Computed values

aluminium nitride, Ge–Ca defect pair (Ge_Al–Ca_Al), charge +1, spin 1/2, about C1 symmetry, nucleus: Al with 4 N at 1.86 to 1.90 Å, 1.9 Å from the atom with the most spin, the lower in isotropic coupling's size of 2 such
functional: PBEsol on HSE06 geometries
e²qQ/h of ²⁷Al: 5.07 MHz
atomic spin population (Voronoi partitioning): -0.002 electrons

corundum (aluminum(III) oxide), F–Cl defect pair (F_O–Cl_O), charge +1, spin 1/2, about C1 symmetry, nucleus: Al with 4 O at 1.77 to 2.01 Å and 1 Cl at 2.18 Å, 2.56 Å from the atom with the most spin
functional: HSE06
remark: this charge is never the stable one; the sign means little, as η is near 1
e²qQ/h of ²⁷Al: -6.23 MHz
η_EFG: 0.92